Simulation summary

compound, symmetry, case, method, remark, result
(100)-oriented orthorhombic Hf0.5Zr0.5O2 on amorphous SiO2, -, Zr atom (bonded to 1 H at 2.05 Å and 6 O at 2.05 to 2.42 Å; bonded to the added H; 1.4 Å into the orthorhombic Hf0.5Zr0.5O2 from the interface) at an O vacancy with added H (charge +1; 0.4 Å into the orthorhombic Hf0.5Zr0.5O2 from the interface) in a stack, r2SCAN ΔSCF on HSE06 geometries, atoms' shifts narrowly missed their lab check; one small model of the interface; the alloy is an ordered stand-in; includes a wider rearrangement of the stack, Zr 3d core-level shift from the average line within undefected orthorhombic-phase Hf0.5Zr0.5O2 0.59 eV
Hf0.5Zr0.5O2/SiO2 on Si(001), -, Zr atom (bonded to 6 O at 1.96 to 2.17 Å; 2.6 Å from the defect's centre; 0.2 Å into the amorphous SiO2 from the SiO2/Hf0.5Zr0.5O2 interface nearest the channel's lower face) at an O vacancy (charge 0; 0.8 Å into the amorphous SiO2 from the SiO2/Hf0.5Zr0.5O2 interface nearest the channel's lower face) in a stack, r2SCAN ΔSCF on HSE06 geometries, "atoms' shifts narrowly missed their lab check; one small model of the interface; atoms move off their sites; without the defect, a final state kept from drawing electrons into an empty level; a final state kept from drawing electrons into an empty level", defect-induced shift in the Zr 3d binding energy of the same atom -0.02 eV
monoclinic zirconium oxide, -, "nitrogen incorporated on the oxygen sublattice paired with gallium incorporated on the zirconium sublattice (N_O–Ga_Zr), charge +2, on the O site with 3 Zr at 2.05 to 2.16 Å, atom: Zr with 6 O at 2.03 to 2.25 Å and 1 N at 2.43 Å, 2.2 Å from the defect", HSE06 ΔSCF on r2SCAN geometries, "such values missed their lab check, which had only other elements", Zr 3d BE shift vs. pristine crystal 0.35 eV
ordered Hf0.5Zr0.5O2, Pc, "vacant oxygen site paired with lanthanum incorporated on the zirconium sublattice (Va_O–La_Zr), polar orthorhombic phase, Hf and Zr in alternate (001) planes, charge -1, on the O site with 2 Zr at 2.04 to 2.16 Å and 1 Hf at 2.13 Å, atom: Zr with 6 O at 2.03 to 2.27 Å, 2.2 Å from the defect", HSE06 ΔSCF on r2SCAN geometries, "such values missed their lab check, which had only other elements", Zr 3d BE shift vs. pristine crystal -1.48 eV
amorphous ZrO2 between TiN(001) electrodes with 5.2 more O per nm², -, Zr atom (bonded to 5 O at 2.06 to 2.33 Å and 2 N at 2.09 to 2.73 Å; bonded to the added N; 2.7 Å into the amorphous ZrO2 from the electrode's outer plane) at N on O's site (2.0 Å into the amorphous ZrO2 from the electrode's outer plane) in a stack, PBEsol ΔSCF on r2SCAN geometries, atoms' shifts narrowly missed their lab check; one small model of the interface; the shift's zero is unsure by a few tenths of an eV, Zr 3d core-level shift relative to the mean binding energy 3 to 5.5 Å from the metal in defect-free amorphous ZrO2 -0.25 eV; initial-state term of ΔE_B(Zr 3d) relative to the mean E_B at 3–5.5 Å from the metal in defect-free amorphous ZrO2 -0.12 eV; final-state term of ΔE_B(Zr 3d) relative to the mean E_B at 3–5.5 Å from the metal in defect-free amorphous ZrO2 -0.13 eV
amorphous ZrO2 on amorphous Al2O3, -, Zr atom (bonded to 4 O at 1.96 to 2.12 Å; 2.0 Å from the defect's centre; 0.7 Å into the amorphous ZrO2 from the interface) at an O vacancy (charge 0; 1.1 Å into the amorphous Al2O3 from the interface) in a stack, r2SCAN ΔSCF on HSE06 geometries, atoms' shifts narrowly missed their lab check; one small model of the interface, "Zr 3d BE shift (reference: mean peak position inside the amorphous ZrO2, defect absent) -0.87 eV"